r²SCAN run on Cs3RbNa4Se2Te2 (space group I4mm, #107) finished: mass per unit volume = 3.757 g cm⁻³, mean nearest-neighbor separation = 3.260 Å, lattice parameter along the a axis = 7.235 Å, length of lattice vector c = 16.71 Å, mean separation ⟨d⟩ between rubidium and its 9 closest neighbors = 3.855 Å, mean separation ⟨d⟩ between cesium and its 9 closest neighbors = 3.831 Å